DFT results

[our DFT code (r2SCAN)] B-doped 3C-SiC (10^19.2 cm⁻³) grown at 1600 °C with an anion share of 1: log₁₀(p/cm⁻³) = 18.88, acceptor level above the valence band maximum = 0.112 eV, dopant supersaturation = 0.213 eV
[our DFT code (r2SCAN)] Si:Ga (N_Ga = 10^20.35 cm⁻³, T_growth = 1200 °C): log₁₀(p/cm⁻³) = 20.35, log₁₀(solubility/cm⁻³) = 20.51, dopant supersaturation = -0.0967 eV
[our DFT code (r2SCAN)] WS2:Nb (N_Nb = 10^17 cm⁻³, T_growth = 900 °C, anion share = 0.8): log₁₀(p/cm⁻³) = 16.80, acceptor level above the valence band maximum = 0.110 eV, dopant supersaturation = -1.53 eV
[VASP (PBEsol with hybrid band edges)] WSe2 grown in a hydrogen ambient (10^0 bar, 1100 °C, anion share 0.55) with Nb at a doping level of 10^20.6 cm⁻³: log₁₀(p/cm⁻³) = 20.57, log₁₀(solubility/cm⁻³) = 20.93, dopant supersaturation = -0.187 eV
[our DFT code (r2SCAN)] GaAs–GaP alloy (10% GaP) with carbon doping of 10^17.9 cm⁻³ (growth temperature 850 °C, anion share 0.7): log₁₀(p/cm⁻³) = 17.84, log₁₀ of the charge carried by compensating defects in e per cm³ = 14.9, dopant supersaturation = 1.23 eV
[our DFT code (r2SCAN)] ZnTe co-doped with 10^17 cm⁻³ As and 10^17.4 cm⁻³ O and grown at 1000 °C with an anion share of 0.2: log₁₀(p/cm⁻³) = 18.08, log₁₀ of the charge carried by compensating defects in e per cm³ = 12.93, dopant supersaturation = 0.349 eV
[VASP (PBEsol with hybrid band edges)] SnSe:Na (N_Na = 10^17.5 cm⁻³, T_growth = 700 °C, anion share = 1): log₁₀(p/cm⁻³) = 19.75, log₁₀ of the charge carried by compensating defects in e per cm³ = 15.94, dopant supersaturation = -0.752 eV
[VASP (PBEsol)] 4H polytype of SiC containing 10^16.1 Ga dopant atoms/cm³ after growth at 1600 °C with anion share 1: log₁₀(p/cm⁻³) = 16.02, acceptor level above the valence band maximum = 0.160 eV, log₁₀(solubility/cm⁻³) = 19.01, dopant supersaturation = -1.18 eV
[our DFT code (r2SCAN)] 4H-SiC crystal grown in hydrogen (10^−1 bar, 2000 °C, anion share 1) with Al incorporated at 10^19 cm⁻³ and then heat-treated at 1200 °C (remark: hydrogen from H2 or its compound with the anion, whichever gives it the lower chemical potential): log₁₀(p/cm⁻³) = 18.25, acceptor level above the valence band maximum = 0.160 eV, dopant supersaturation = -1.26 eV
[our DFT code (r2SCAN)] SnO grown in a hydrogen ambient (10^−2.5 bar, 450 °C, anion share 1) with Na at a doping level of 10^18.85 cm⁻³ and given a post-growth anneal at 275 °C (remark: hydrogen from H2 or its compound with the anion, whichever gives it the lower chemical potential): log₁₀(p/cm⁻³) = 19.38, dopant supersaturation = -0.164 eV
[our DFT code (r2SCAN)] BAs:Be (N_Be = 10^19.73 cm⁻³, T_growth = 800 °C, anion share = 1): log₁₀(p/cm⁻³) = 19.73, dopant supersaturation = 0.198 eV
[our DFT code (r2SCAN)] GaSb:Be (N_Be = 10^20.3 cm⁻³, T_growth = 600 °C, anion share = 0.8): log₁₀(p/cm⁻³) = 20.30, acceptor level above the valence band maximum = 0.00997 eV, log₁₀(solubility/cm⁻³) = 20.51, dopant supersaturation = -0.145 eV